Calculated properties

Boltzmann transport in two models of scattering (r2SCAN's bands fitted to HSE06's, with spin-orbit coupling) gives InSbSe4 [P2/m] (temperature: 900, bands: hse06, doping: 20) a two-signed Seebeck coefficient at 900 K of 0.0 μV/K.
DFT-r2SCAN gives orthorhombic zinc monoarsenide an energy of formation of -0.20 eV per atom.
r2SCAN, for the best-conducting or the mean polarisation predicts that Sc6Sn2O [P-3m1] (remark: above a zero of ε1 at 1.02 eV that is too damped to count) has an energy of the lowest plasmon for the best-conducting or the mean polarisation of 14.29 eV.
DFT-r2SCAN predicts that TiMn2GaC2 [P63/mmc] has a net moment of 0.00 μB per atom.
DFT-r2SCAN predicts that a (151)-oriented surface of ScGe2 (scandium digermanide) [Cmcm] has a work function of 3.65 eV.
r2SCAN+U predicts that Cu2CoSiO5 [C2/m] has a free path beyond which half of the heat is carried at 300 K by the Boltzmann equation in r2SCAN+U of 63.0 nm and a share of the heat-carrying phonons' scattering that is by four-phonon collisions at 300 K by the Boltzmann equation in r2SCAN+U of 12.0 %.
r2SCAN, without spin-orbit coupling, at 300 K gives La2GaN3 [C2/c] a density-of-states mass of the electrons of 1.49 mₑ and a density-of-states mass of the holes of 1.87 mₑ.
HSEsol gives CsRb2LuTe3 [C2/m] a theoretical least direct gap of 2.98 eV, a theoretical band gap with spin-orbit coupling of 2.79 eV, a density of 4.23 g/cm³ and an energy above competing phases of 57 meV/atom.
the Boltzmann equation for a metal (r2SCAN, scaled by Ziman's formula, with PBEsol's spin-orbit correction) predicts that HfRe [Pm-3m] has a phonon-limited resistivity at 77 K by Ziman's formula in r2SCAN, with any correction for spin-orbit coupling of 1.08 μΩ cm.
Boltzmann equation in r2SCAN, with O's mass set to 107.9 predicts that Ag2O3 (silver(III) oxide) [Fdd2] (temperature: 300, mass of: O, mass: 107.9) has a mean lattice thermal conductivity at 300 K by the Boltzmann equation in r2SCAN, with one element's mass changed of 8.10 W/(m K), a lattice thermal conductivity in its best direction at 300 K by the Boltzmann equation in r2SCAN, with one element's mass changed of 9.83 W/(m K), a lattice thermal conductivity in its worst direction at 300 K by the Boltzmann equation in r2SCAN, with one element's mass changed of 5.13 W/(m K), a ratio of the best direction's lattice thermal conductivity to the worst's at 300 K by the Boltzmann equation in r2SCAN, with one element's mass changed of 1.92, a mean lattice thermal conductivity with one isotope of each element at 300 K by the Boltzmann equation in r2SCAN, with one element's mass changed of 8.12 W/(m K) and a mean width of the phonons, as a share of their frequency, at 300 K by the Boltzmann equation in r2SCAN, with one element's mass changed of 0.70 %.
DFT-r2SCAN predicts that Kurrol's salt (NaPO3) [P21/c] has a net moment of 0.00 μB per atom.
DFT-HSE06 predicts that Pm2Se3 [Pnma] has a lattice thermal conductivity in its best direction at 300 K by the Boltzmann equation in HSE06 of 2.85 W/(m K).
r2SCAN+rVV10 gives the (001) surface of Sn3Te [P4/mmm] a surface energy of 0.46 J/m².
DFT-r2SCAN predicts that the Y2Zr3Si4 (001) surface [P21/c] has a surface energy of 1.71 J/m².
DFT-r2SCAN gives GeSi7 [P-43m] an energy of formation of 0.00 eV per atom.
DFT-HSE06 predicts that hexagonal dysprosium indate (remark: 4f moments left out) has a net moment of 0.00 μB per atom.